With rVV10, we obtain for zinc blende HgTe ((001)-plane biaxial strain: +1.2%) an energy relative to the unstrained cell of 0.816 meV/atom and a mean in-plane stress, positive in tension of 0.305 GPa.
With SevenNet-0+D3(BJ) (machine-learned potential), we obtain for KScTe$_{2}$ (R$\bar{3}$m) a volume of 31.2 Å³ per atom.
With DD-RSH-CAM, we obtain for scheelite-type LaAsO$_{4}$ a calculated band gap of 8.13 eV.
Calculations on AgI (Cmme) with rVV10 (remark: doubtful) yield a lattice constant b of 6.656 Å.